First-principles data

When the reaction 3 Mo(C6H6)2(g) + SiH3N(CH3)2(g) → Mo3Si(s) + 6 C6H6(g) + CH3NCH2(g) + 2 H2(g) is calculated with ωB97M-V with measured sublimation enthalpies and rev-vdW-DF2's formation energy of the solid (remark: this method missed its lab check), the reaction enthalpy at 298 K is -6.46 eV.
We ran ωB97M-V with measured sublimation enthalpies and rev-vdW-DF2's formation energy of the solid on the reaction [RuF5]2(g) + 11 SiH2I2(g) → Ru2Si3(s) + 5/2 SiF4(g) + 11/2 SiI4(g) + 11 H2(g) (remark: this method missed its lab check) and found that its reaction enthalpy at 298 K is -26.23 eV.
When the reaction 3 Rh(CH2CHCH2)3(g) + 8 SiH3Cl(g) → Rh3Si4(s) + 9 CH3CHCH2(g) + 4 SiCl2(g) + 15/2 H2(g) is calculated with ωB97M-V with measured sublimation enthalpies and rev-vdW-DF2's formation energy of the solid (remark: this method missed its lab check), the reaction enthalpy at 298 K is -7.60 eV.
When the reaction Rh(C2H4)2(acac)(g) + 9 O2(g) → Rh(s) + 9 CO2(g) + 11/2 H2(g) + 2 H2O(g) (acac: acetylacetonate) is calculated with CCSD(T) with measured sublimation enthalpies, the reaction enthalpy at 298 K is -39.28 eV.
We ran ωB97M(2) with measured sublimation enthalpies and rev-vdW-DF2's formation energy of the solid on the deposition of TaSi2(s) from TaF5(g) and 13/2 SiH2I2(g), releasing 5/4 SiF4(g), 13/4 SiI4(g) and 13/2 H2(g) (remark: the same calculation in ωB97M-V missed its lab check) and found that its reaction enthalpy at 298 K is -3.14 eV.
We ran ωB97M-V with measured sublimation enthalpies on the reaction 2/3 AlH3(N(CH3)3)(g) + 1/2 [CoCl2]2(g) → Co(s) + 2/3 AlCl3(g) + 2/3 N(CH3)3(g) + H2(g) (remark: this method missed its lab check) and found that its reaction enthalpy at 298 K is -2.27 eV.
When the reaction 1/2 [Al(N(CH3)2)3]2(g) + IrCp(CO)2(g) → IrAl(s) + CpH(g) + 3 CH3NCH2(g) + 2 CO(g) + H2(g) is calculated with ωB97M(2) with measured sublimation enthalpies and rev-vdW-DF2's formation energy of the solid (remark: the same calculation in ωB97M-V missed its lab check), the reaction enthalpy at 298 K is 4.96 eV.
When the reaction Ru(Me-amd)2(CO)2(g) → Ru(s) + 1/2 C2H4(g) + 4 HCN(g) + 2 CO(g) + 3 CH4(g) (Me-amd: N,N'-dimethylacetamidinate) is calculated with ωB97M(2) with measured sublimation enthalpies (remark: the same calculation in ωB97M-V missed its lab check), the reaction enthalpy at 298 K is 4.26 eV.
When the reaction Pt(acac)2(g) + 3 SiH2Cl2(g) → PtSi(s) + 2 CH3C(O)CHCCH2(g) + 2 SiCl2(g) + H2(g) + 2 HCl(g) + 2 H2O(g) (acac: acetylacetonate) is calculated with ωB97M(2) with measured sublimation enthalpies and rev-vdW-DF2's formation energy of the solid (remark: the same calculation in ωB97M-V missed its lab check), the reaction enthalpy at 298 K is 5.16 eV.
When the reaction 7 AlH3(N(CH3)3)(g) + TiF4(g) → Al3Ti(s) + 4 AlH2F(g) + 7 N(CH3)3(g) + 13/2 H2(g) is calculated with ωB97M(2) with measured sublimation enthalpies and rev-vdW-DF2's formation energy of the solid (remark: the same calculation in ωB97M-V missed its lab check), the reaction enthalpy at 298 K is 2.55 eV.
When the reaction 3 Al(CH3CH(CH2)CH3)3(g) + Ir(CH2CHCH2)(CO)3(g) → IrAl3(s) + 9 CH3C(CH2)CH3(g) + 3/2 C2H2(g) + 3 CO(g) + 11/2 H2(g) is calculated with CCSD(T) with measured sublimation enthalpies and rev-vdW-DF2's formation energy of the solid, the reaction enthalpy at 298 K is 7.22 eV.
We ran ωB97M(2) with measured sublimation enthalpies and rev-vdW-DF2's formation energy of the solid on the reaction Co(Me-amd)2(g) + 3/2 Al(CH3)2Cl(g) → CoAl(s) + 1/2 AlCl3(g) + 2 CH3CN(g) + 5/2 C2H2(g) + 2 HCN(g) + 7 H2(g) (Me-amd: N,N'-dimethylacetamidinate) (remark: the same calculation in ωB97M-V missed its lab check) and found that its reaction enthalpy at 298 K is 8.90 eV.